DFT results

We ran transition-state theory on RPBE//r²SCAN+rVV10 on the reaction O-AlMeCl* + N2O → O-AlCl(OMe)* + N2 (oxidant's insertion; following O-H* + AlMe2Cl → O-AlMeCl* + CH4; the grafted Al is bonded to one O and one OH of the surface) on α-cristobalite SiO₂(101) with a single-silanol surface concentration of 4.9 × 10¹⁴ cm⁻² (computational cell spanning 1.63 nm^2) (remark: not checked against measurements) and found that its log10 of the rate of crossing the barrier in s⁻¹ (from the gas at 1 Torr, per free site, 100 °C) is -23.7, its log10 of the rate of crossing the barrier in s⁻¹ (from the gas at 1 Torr, per free site, 200 °C) is -18.1, its log10 of the rate of crossing the barrier in s⁻¹ (from the gas at 1 Torr, per free site, 300 °C) is -14.5 and its log10 of the rate of crossing the barrier in s⁻¹ (from the gas at 1 Torr, per free site, 400 °C) is -11.9.
We ran transition-state theory on r²SCAN+rVV10 on the etch step (*C)3Si• + NF3(g) → (*C)3SiF + NF2(g) (the dangling bond taking F from NF3) on hydrogen-terminated 4H-SiC(0001) with one Si-H bond per top-layer Si atom (lateral cell size: 0.98 nm²) (remark: this method missed its lab check on barriers; on the hexagonally stacked one of this polytype's two terraces; semilocal DFT tends to lower or remove radicals' barriers) and found that its log10 of the rate of crossing the barrier in s⁻¹ (from the gas at 1 Torr, per free site, 25 °C) is 3.2, its log10 of the rate of crossing the barrier in s⁻¹ (from the gas at 1 Torr, per free site, 250 °C) is 3.1, its log10 of the rate of crossing the barrier in s⁻¹ (from the gas at 1 Torr, per free site, 600 °C) is 3.2, its log10 of the rate constant of crossing the barrier in s⁻¹ (from the adsorbed state, 25 °C) is 11.2 and its log10 of the rate constant of crossing the barrier in s⁻¹ (from the adsorbed state, 250 °C) is 11.7.
We ran transition-state theory on r²SCAN+rVV10 on the reaction SiH4(g) + Cl* → SiH3* + HCl(g) (exchange with a surface group; the two bonds swap partners) at a surface Ge atom on chlorine-terminated Ge(110) surface (1.36 nm² simulation cell) (remark: not checked against measurements; includes the strain of a crowded layer) and found that its log10 of the rate of crossing the barrier in s⁻¹ (from the gas at 1 Torr, per free site, 300 °C) is -18.4, its log10 of the rate of crossing the barrier in s⁻¹ (from the gas at 1 Torr, per free site, 400 °C) is -15.3, its log10 of the rate of crossing the barrier in s⁻¹ (from the gas at 1 Torr, per free site, 500 °C) is -12.9 and its log10 of the rate constant of crossing the barrier in s⁻¹ (from the adsorbed state, 300 °C) is -11.8.
We ran transition-state theory on HSE06-D3(BJ)//r²SCAN+rVV10 on the reaction O-Hf(C5H5)(NMe2)2* + H2O → O-Hf(C5H5)(NMe2)(OH)* + HNMe2 (co-reactant's ligand exchange; following O-H* + HfCp(NMe2)3 → O-Hf(C5H5)(NMe2)2* + HNMe2; the grafted Hf is bonded to two O of the surface) on amorphous InGaZnO4 with 6.9 OH per nm² (1.16 nm² cell) (remark: r2SCAN+rVV10 missed its lab check on barriers; a higher saddle may lie on the way; a lower path may exist; one patch of a glass that a learned potential made; the products lie above the transition state; the saddle may be that of another motion) and found that its log10 of the rate of crossing the barrier in s⁻¹ (from the gas at 1 Torr, per free site, 200 °C) is 4.3, its log10 of the rate of crossing the barrier in s⁻¹ (from the gas at 1 Torr, per free site, 300 °C) is 4.1, its log10 of the rate of crossing the barrier in s⁻¹ (from the gas at 1 Torr, per free site, 400 °C) is 4.0, its log10 of the rate constant of crossing the barrier in s⁻¹ (from the adsorbed state, 100 °C) is 4.1, its log10 of the rate constant of crossing the barrier in s⁻¹ (from the adsorbed state, 200 °C) is 6.2 and its log10 of the rate constant of crossing the barrier in s⁻¹ (from the adsorbed state, 300 °C) is 7.6.